Compound & Symmetry & Case & Functional & Weight fraction released as O$_{2}$ in the first step [%] \\
\hline
Bi4W2TeO15 & C2/c & species: O2, start: crystal & r²SCANh & 0.5 \\
ordered Cs$_{4.5}$K$_{1.5}$FeW$_{2}$O$_{12}$ & P-3m1 & - & r²SCAN+U & 0.5 \\